Computed values

* Ca3FeRhO6 (#167): r2SCAN+U rms displacement along one axis at 298 K (Ca) 0.078 Å, rms displacement along one axis at 298 K (Fe) 0.067 Å, rms displacement along one axis at 298 K (Rh) 0.055 Å, rms displacement along one axis at 298 K (O) 0.085 Å
* SrYAuSe3 (#11): HSE06 with spin–orbit coupling undoped carriers of each sign (600 K) 8.3e+15 per cm³, undoped carriers of each sign (900 K) 3e+17 per cm³